| Compound | Space group | Case | Theory | Remark | Result |
|---|---|---|---|---|---|
| diffusion of the Mo vacancy along the (112)[1-10] symmetric tilt grain boundary in C11b MoSi2 | - | - | r2SCAN | not checked against measurements | migration barrier (along [1-10]) 3.59 eV; migration barrier (along [11-1]) 4.04 eV; migration barrier in the easiest direction minus the bulk's -2.31 eV; migration barrier in the easiest direction minus the bulk's, plus the segregation energy -3.22 eV |
| TiSi2 | Fddd | Ir migration by the vacancy mechanism, starting from Ir on Si's site and a vacancy of Si, whose lowest pair has Ir moved to Ti's site, axes a < b < c | RPBE on r2SCAN geometries | not checked against measurements; activation energies built on it missed their lab check | migration barrier (in all three dimensions) 1.26 eV; top of the highest hop in which the guest moves (above the lowest guest-vacancy pair) 1.26 eV |
| OsAl | Pm-3m | V migration by the vacancy mechanism, starting from V on Os's site and a vacancy of Os, whose lowest pair has V moved to Al's site | r2SCAN | not checked against measurements; an upper bound; activation energies built on it missed their lab check | migration barrier (in all three dimensions) 2.98 eV; top of the highest hop in which the guest moves (above the lowest guest-vacancy pair) 2.10 eV |
| tetragonal IrO2 (iridium oxide) | P4_2/mnm | In diffusing by the vacancy mechanism, on the Ir sublattice, in a pair with one Ir vacancy | PBEsol on r2SCAN geometries | not checked against measurements; activation energies built on it missed their lab check | migration barrier (along [1-10]) 4.61 eV; upper bound on the migration barrier (within the (001) plane) 4.69 eV; upper bound on the migration barrier (in all three dimensions) 4.82 eV; top of the highest hop in which the guest moves (above the lowest guest-vacancy pair) 2.50 eV |
| cubic ZrN (zirconium nitride) | Fm-3m | Y diffusing by the vacancy mechanism, on the Zr sublattice, in a pair with one Zr vacancy | optB86b-vdW on r2SCAN geometries | not checked against measurements; activation energies built on it missed their lab check | migration barrier (in all three dimensions) 4.45 eV; top of the highest hop in which the guest moves (above the lowest guest-vacancy pair) 4.08 eV |
| hexagonal NbB2 (niobium boride) | P6/mmm | K diffusing by the vacancy mechanism, on the Nb sublattice, in a pair with one Nb vacancy | RPBE on r2SCAN geometries | not checked against measurements; activation energies built on it missed their lab check | migration barrier (within the (001) plane) 5.98 eV; upper bound on the migration barrier (in all three dimensions) 8.39 eV; top of the highest hop in which the guest moves (above the lowest guest-vacancy pair) 3.01 eV |
| hexagonal Ti2AlC (titanium aluminum carbide) | P6_3/mmc | diffusion of interstitial In | PBEsol on r2SCAN geometries | not checked against measurements | migration barrier (within the (001) plane) 0.74 eV; upper bound on the migration barrier (in all three dimensions) 9.16 eV; solution energy at the highest saddle (against bulk In) 1.59 eV |
| Ta4N5 | I4/m | Na migration by the interstitial mechanism | RPBE on r2SCAN geometries | not checked against measurements; a lower path may be missing | migration barrier (along [001]) 5.22 eV; upper bound on the migration barrier (in all three dimensions) 5.33 eV; solution energy at the highest saddle (against bulk Na) 6.16 eV |
| cubic WN (tungsten nitride) | Pm-3m | diffusion of interstitial Ta | PBEsol on r2SCAN geometries | not checked against measurements | migration barrier (along [001]) 7.91 eV; upper bound on the migration barrier (in all three dimensions) 7.91 eV; solution energy at the highest saddle (against bulk Ta) 6.94 eV |
| BN | F-43m | Cr migration by the interstitial mechanism, path: the lowest for long-range travel, charge 0 | PBEsol | not checked against measurements | migration barrier 4.37 eV; migration volume (positive if pressure raises the barrier) 1.9 Å³; slope of the migration barrier with tensile biaxial strain in the (001) plane (minimum over orientations) -228 meV/%; slope of the migration barrier with tensile biaxial strain in the (001) plane (maximum over orientations) 32 meV/%; slope of the migration barrier with tensile strain under uniaxial stress along [110] (minimum over orientations) -282 meV/%; slope of the migration barrier with tensile strain under uniaxial stress along [110] (maximum over orientations) 311 meV/% |
| diffusion of the pair of substitutional Sb and a vacancy on Si sites along the (114)[1-10] symmetric tilt grain boundary in C11b WSi2 | - | - | PBEsol | not checked against measurements | migration barrier (along [1-10]) 3.01 eV; migration barrier (along [22-1]) 3.73 eV; migration barrier in the easiest direction minus the bulk's 1.95 eV; migration barrier in the easiest direction minus the bulk's, plus the segregation energy -0.98 eV |
| cubic Ni-Al compound NiAl | Pm-3m | Nb diffusing by the vacancy mechanism, on the Al sublattice, in a pair with one Al vacancy | optB86b-vdW on r2SCAN geometries | not checked against measurements; an upper bound; activation energies built on it missed their lab check | migration barrier (in all three dimensions) 1.89 eV; top of the highest hop in which the guest moves (above the lowest guest-vacancy pair) 1.68 eV |
| orthorhombic ZrSi2 (zirconium silicide) | Cmcm | diffusion of interstitial Zn, lattice parameters ordered b > a > c | PBEsol on r2SCAN geometries | not checked against measurements | migration barrier (within the (010) plane) 1.54 eV; upper bound on the migration barrier (in all three dimensions) 4.30 eV; solution energy at the highest saddle (against bulk Zn) 3.63 eV |
| cubic Rh-Al compound RhAl | Pm-3m | Si diffusing by the vacancy mechanism, starting from Si_Rh + V_Rh, lowest-energy pair with Si moved to the Al site | optB86b-vdW on r2SCAN geometries | not checked against measurements; a lower resting form in this method isn't counted; an upper bound; activation energies built on it missed their lab check | migration barrier (in all three dimensions) 2.74 eV; top of the highest hop in which the guest moves (above the lowest guest-vacancy pair) 0.72 eV |
| Ru2Al3 | I4/mmm | Co migration by the vacancy mechanism, on Al's site, paired with a vacancy of Al | PBEsol on r2SCAN geometries | not checked against measurements; an upper bound; activation energies built on it missed their lab check | migration barrier (within the (001) plane) 0.93 eV; upper bound on the migration barrier (in all three dimensions) 3.15 eV; top of the highest hop in which the guest moves (above the lowest guest-vacancy pair) 0.49 eV |
| W2C | P-31m | Na migration by the vacancy mechanism, on W's site, paired with a vacancy of W | RPBE on r2SCAN geometries | not checked against measurements; activation energies built on it missed their lab check | migration barrier (in all three dimensions) 3.54 eV; top of the highest hop in which the guest moves (above the lowest guest-vacancy pair) 3.38 eV |